Computed values

[HSE06 hybrid DFT] interstitial H near the Si0.5Ge0.5/Si(001) interface, with the Si0.5Ge0.5 pseudomorphic, 6.8 Å into the Si from interface 1, bonded to 2 Si at charge +1, bonded to 1 Si at charge -1 (remark: one site in one model; a metastable level; this method missed its lab check): defect transition level (+1/0) above E_V of Si0.5Ge0.5 = 0.41 eV, energy from the +1/0 defect transition level up to the Si0.5Ge0.5 CBM = 0.33 eV, thermodynamic transition level ε(+1/0) relative to the Si valence band maximum = 0.92 eV, separation of the Si conduction-band bottom from the +1/0 charge-state transition level, E_CBM − ε = 0.21 eV, defect transition level (0/-1) above E_V of Si0.5Ge0.5 = 0.12 eV, energy from the 0/-1 defect transition level up to the Si0.5Ge0.5 CBM = 0.62 eV
[HISS] SiO2 on Si0.5Ge0.5(001) pseudomorphic to Si, Si dangling bond (backed by two Si and one Ge, a model of the Pb1 centre) near the interface, 1.0 Å into the Si0.5Ge0.5 from interface 1 (remark: one site in one model; the same calculation in HSE06 failed its lab check on Si and SiC): defect transition level (0/-1) above E_V of Si0.5Ge0.5 = 0.82 eV